Calculated properties

Formula & Space group & System & Method & Remark & Result \\
\hline
Ta5NbRh2 & P-4m2 & neutral Ta vacancy (site 1 of 2), 32-atom cell & TM & - & near-Fermi-level density of states (DOS, window half-width ≈ 0.4 eV) 0.763 states/eV per atom \\
MgV$_{2}$O$_{4}$ & I4$_{1}$/amd, #141 & calcium at the magnesium position, 1 out of 4 & BEEF-vdW & not the ground state & near-Fermi-level density of states (DOS, window half-width ≈ 0.4 eV) 0.564 states/eV per atom; spin polarisation in the vicinity of the Fermi level 94.13 %; net spin magnetization integrated over the cell 16 μB; largest local magnetic moment (spin contribution) 1.867 μB \\
Y$_{2}$Ni$_{4}$ZnAs$_{3}$ & P$\bar{4}$m2, #115 & neutral nickel monovacancy (site 3 of 3), supercell size: 30 atoms & DFT-LDA & - & near-Fermi-level density of states (DOS, window half-width ≈ 0.4 eV) 0.601 states/eV per atom \\
TiPt$_{4}$Pd$_{3}$Si$_{8}$ & Pm, #6 & neutral silicon-on-platinum antisite defect (site 4 of 4), supercell size: 32 atoms & HSE06 hybrid DFT & - & near-Fermi-level density of states (DOS, window half-width ≈ 0.4 eV) 0.273 states/eV per atom \\
Mo$_{3}$WCr$_{9}$ & R3m, #160 & - & r²SCAN+rVV10 & - & near-Fermi-level density of states (DOS, window half-width ≈ 0.4 eV) 1.071 states/eV per atom; mixing energy relative to W$_{4}$Cr$_{9}$ and Mo$_{4}$Cr$_{9}$ in the R$\bar{3}$m structure 1.487 meV per atom \\
ScPt2Ag & I4/mmm & neutral Ag-on-Pt antisite, 32-atom cell & OFR2 & - & near-Fermi-level density of states (DOS, window half-width ≈ 0.4 eV) 0.341 states/eV per atom \\
SrPt$_{2}$Cd$_{4}$ & P4$_{2}$/mnm, #136 & - & HSE06 hybrid DFT & - & near-Fermi-level density of states (DOS, window half-width ≈ 0.4 eV) 0.312 states/eV per atom \\
Hf$_{2}$Ge & I4/mcm, #140 & - & HSE06 hybrid DFT & - & near-Fermi-level density of states (DOS, window half-width ≈ 0.4 eV) 0.277 states/eV per atom \\
TiIrGa$_{5}$ & P4/mmm, #123 & silicon at the gallium position (11-fold site), Si doping level: 20% & HSE06 hybrid DFT & - & near-Fermi-level density of states (DOS, window half-width ≈ 0.4 eV) 0.329 states/eV per atom \\
PdFe$_{2}$Cu$_{2}$Ni$_{2}$ & P$\bar{1}$, #2 & - & BEEF-vdW & - & near-Fermi-level density of states (DOS, window half-width ≈ 0.4 eV) 0.780 states/eV per atom; spin polarisation in the vicinity of the Fermi level -59.56 %; largest local magnetic moment (spin contribution) 2.802 μB \\
Cu$_{3}$SbS$_{4}$ & Pmn2$_{1}$, #31 & beryllium at the copper position (site 2 of 2), 1 out of 12 & r2SCAN meta-GGA & - & near-Fermi-level density of states (DOS, window half-width ≈ 0.4 eV) 0.356 states/eV per atom \\
HfZrNb$_{2}$N$_{4}$ & P$\bar{6}$m2, #187 & neutral nitrogen monovacancy (next to 3 Nb and 3 Zr), supercell size: 32 atoms & DFT (PBEsol) & - & near-Fermi-level density of states (DOS, window half-width ≈ 0.4 eV) 0.378 states/eV per atom \\
MgRh$_{4}$Al$_{3}$ & P4/mmm, #123 & neutral helium interstitial, supercell size: 32 atoms & r2SCAN meta-GGA & - & near-Fermi-level density of states (DOS, window half-width ≈ 0.4 eV) 0.188 states/eV per atom \\
C15 TiCo2 & Fd-3m & Mn substituting for Co, 1 in 16 & HSE06 hybrid DFT & doubtful: the average over energy may be far from the value at the Fermi level itself, and can even change the other way & near-Fermi-level density of states (DOS, window half-width ≈ 0.4 eV) 0.781 states/eV per atom \\
In3Al3N2As4 & P3m1 & neutral In vacancy (next to 4 As), 36-atom cell & DFT (PBEsol) & - & near-Fermi-level density of states (DOS, window half-width ≈ 0.4 eV) 0.210 states/eV per atom \\
Zr$_{3}$TaSi$_{2}$ & Fmm2, #42 & neutral tantalum monovacancy, supercell size: 36 atoms & SCAN+rVV10 & - & near-Fermi-level density of states (DOS, window half-width ≈ 0.4 eV) 0.532 states/eV per atom \\
BaSrMg$_{4}$ & F$\bar{4}$3m, #216 & neutral native barium interstitial, supercell size: 24 atoms & DFT (PBEsol) & - & near-Fermi-level density of states (DOS, window half-width ≈ 0.4 eV) 0.759 states/eV per atom \\
PtPb2 & I4/mcm & Ag substituting for Pb, 1 in 16 & WC & - & near-Fermi-level density of states (DOS, window half-width ≈ 0.4 eV) 0.490 states/eV per atom \\
Sc5GeTe5 & P-1 & I substituting for Te (site 3 of 3), 1 in 15 & r²SCAN+SOC & - & near-Fermi-level density of states (DOS, window half-width ≈ 0.4 eV) 0.358 states/eV per atom \\
Y$_{2}$Pt & Pnma, #62 & (001) surface plane, d$_{slab}$ = 13.1 Å & r2SCAN meta-GGA & - & near-Fermi-level density of states (DOS, window half-width ≈ 0.4 eV) 0.921 states/eV per atom \\
Pt$_{3}$Te$_{8}$ & R$\bar{3}$, #148 & neutral platinum monovacancy, supercell size: 33 atoms & r²SCAN+D3(BJ) & - & near-Fermi-level density of states (DOS, window half-width ≈ 0.4 eV) 0.452 states/eV per atom \\
W$_{2}$TiMoS$_{8}$ & P3m1, #156 & neutral tungsten-on-titanium antisite defect, supercell size: 48 atoms & HSE06+D3(BJ) & - & near-Fermi-level density of states (DOS, window half-width ≈ 0.4 eV) 0.118 states/eV per atom \\
CuIn$_{2}$ & I4$_{1}$/acd, #142 & neutral copper-on-indium antisite defect (10-fold site), supercell size: 24 atoms & HSEsol & - & near-Fermi-level density of states (DOS, window half-width ≈ 0.4 eV) 0.269 states/eV per atom \\
Y$_{8}$As$_{3}$PS$_{3}$ & R$\bar{3}$m, #166 & neutral native phosphorus interstitial, supercell size: 30 atoms & MVS & - & near-Fermi-level density of states (DOS, window half-width ≈ 0.4 eV) 0.309 states/eV per atom \\